When tetragonal rutile O$_{2}$V (110) (film thickness 9.6 Å) is calculated with MACE-MPA-0 (machine-learned potential), the surface energy γ is 0.57 J/m2.